According to r2SCAN+rVV10, Br6LiNaNb in No. 163 has a m_e* in the ab plane of 2.1 m_e and an effective electron mass in the c direction of 6.8 m_e. At the r2SCAN+rVV10 level, SSe3Sn3 in No. 63 shows a CIELAB lightness of 73, an a* value of -1, a CIELAB yellow-blue coordinate b* of -6 and a chroma (C*_ab) of 6. At the r2SCAN+rVV10 level, K2NpS3 in No. 12 shows a potassium 3p occupation number per atom of 6.0, an occupied K 3p band center relative to the valence band maximum of -13.05 eV, a neptunium 6d occupation number per atom of 2.3, a neptunium 5f occupation number per atom of 3.9, an occupied Np 5f band center relative to the valence band maximum of -0.69 eV and a sulfur 3p occupation number per atom of 4.8. According to DFT-r2SCAN, S7Sc5 in No. 12 has a stiffness matrix element C11 of 155 GPa, a stiffness matrix element C12 of 54.0 GPa, a stiffness matrix element C13 of 59.7 GPa, a stiffness matrix element C22 of 181 GPa, a stiffness matrix element C23 of 45.1 GPa and a stiffness matrix element C33 of 158 GPa. At the DFT-r2SCAN level, K2O19Si8Zn2 in No. 5 shows a calculated band gap of 4.92 eV. At the DFT-r2SCAN level, Cu4Sb2Sr in No. 166 shows a copper 3d occupation number per atom of 9.8, a normalized first moment of the occupied Cu 3d projected density of states about E_F of -3.21 eV, an antimony 5s occupation number per atom of 1.7, a normalized first moment of the occupied Sb 5s projected density of states about E_F of -10.12 eV, an antimony 5p occupation number per atom of 4.4 and a normalized first moment of the occupied Sb 5p projected density of states about E_F of -3.49 eV. According to DFT-r2SCAN, AuCa6In5 in No. 65 has a calculated band gap of 0.00 eV. According to DFT-r2SCAN, SrSnS2F in P4/nmm has an interband ε_2 at 3 eV of 4.8 and an interband ε_2 at 5 eV of 4.9. According to DFT-r2SCAN, Al3CoNiRhZr3 in No. 174 has an unscreened plasma frequency of 2.95 eV, a v_F,rms of 3.29 ×10⁵ m/s, a ρλ of 20.6 ×10⁻¹⁶ Ω m², an ω_p,min of 1.76 eV, an ω_p,max of 4.46 eV and an electrical resistivity times electron mean free path (ρ·λ) for transport along the best axis of 9.66 ×10⁻¹⁶ Ω m². According to DFT-r2SCAN, H2Pu2SeTe in No. 164 has a plutonium 6d occupation number per atom of 2.2, a plutonium 5f occupation number per atom of 5.3, a normalized first moment of the occupied Pu 5f projected density of states about E_F of -1.26 eV, a hydrogen 1s occupation number per atom of 1.0, a normalized first moment of the occupied H 1s projected density of states about E_F of -3.84 eV and a tellurium 5s occupation number per atom of 1.5. According to DFT-r2SCAN, Ag7Ga2Zn3 in No. 69 has a CIELAB lightness of 92, an a* value of 0.00, a CIELAB yellow-blue coordinate b* of 0.00 and a chroma (C*_ab) of 0.00. At the DFT-r2SCAN level, Ir3RhSi4Zr2 in No. 115 shows a calculated E_g (with SOC) of 0.00 eV.